According to ωB97M-V//r2SCAN+rVV10, the ligand transfer O* + BF3 → O-BF2* + F*, which hands F to a top Al atom (originally bonded to 3 O) on clean α-Al$_2$O$_3$(0001) surface (surface unit cell of 1.37 nm²) (remark: not checked against measurements; other bonds change too) has a reverse activation barrier, E$_a$,rev of 0.83 eV.

According to ωB97M-V//r2SCAN+rVV10, the etch step (*O)SiF3 + HF(g) + HF(g) → *OH + HF(g) + SiF4(g) (HF breaking the last Si-O back bond, with a second HF as the proton's relay; once the site has reacted with 1 HF) on α-quartz SiO$_2$(0001) with a geminal silanol density of 9.7 × 10^14 OH/cm² (surface unit cell of 1.44 nm²) (remark: r2SCAN+rVV10 missed its lab check on barriers; a higher saddle may lie on the way; other bonds change too; the saddle covers only a later part of the step; the saddle covers only part of the step) has a reverse activation barrier relative to an intermediate of 0.62 eV.

According to rev-vdW-DF2//r2SCAN+rVV10, the ligand transfer O* + SiF4 → O-SiF3* + F*, which hands F to a top Zn atom (originally bonded to 3 O) on bare wurtzite ZnO(10-10) (1.34 nm² cell) (remark: not checked against measurements; a higher saddle may lie on the way; the saddle covers only a later part of the step; the saddle covers only part of the step) has a reverse activation barrier, E$_a$,rev of 0.03 eV.

According to ωB97M-V//r2SCAN+rVV10, the etch step *GaF2 + HF(g) → *GaF2-F + H (on 1 N) (HF splitting its H-F bond) on GaN(0001) at θ(F) = 0.75 ML with respect to top-layer Ga (surface unit cell of 1.05 nm²) (remark: not checked against measurements; other bonds change too; the polar slab has an unscreened field; the product isn't quite the equation's) has a reverse activation barrier, E$_a$,rev of 0.69 eV.

According to r2SCAN+rVV10, the reaction Si-H* + SiH3Me → Si-SiH2Me* + H2 (ligand exchange on a hydrogen-ended surface) on (2×1) dimer reconstruction of silicon (100) bearing one chemisorbed hydrogen atom on each dimer atom (1.18 nm² surface cell) (remark: not checked against measurements; a lower path may exist; a state may be no true minimum) has a backward activation energy from the adsorbed product complex of 2.44 eV.

At the HSE06 level, a C_3≡Si• defect near the interface of SiO$_2$ on the polar faces of 4H-SiC (0.8 Å into the 4H-SiC from interface 1, the Si face, (0001), of 4H-SiC against SiO2, total charge +1, reaction: Si-H → H in one of that atom's back bonds) (remark: one path at one site in one model; this method missed its lab check) shows a reverse energy barrier of 0.09 eV.